crystal & theory & remark & log₁₀ of the forward rate constant k$_{f}$ (s⁻¹) at 200 °C & log₁₀ of the forward rate constant k$_{f}$ (s⁻¹) at 300 °C & log₁₀ of the forward rate constant k$_{f}$ (s⁻¹) at 400 °C & common logarithm of the rate constant of the back reaction in s⁻¹ per site, at 300 °C and unit coverages \\
\hline
reaction RuO(EtCp)* → Ru(EtCp)* + O* on Ru(10-15) & harmonic transition-state theory on r²SCAN+rVV10//rev-vdW-DF2 & the same calculation in rev-vdW-DF2 missed its lab check on barriers & 6.1 & 7.3 & 8.3 & 0.4 \\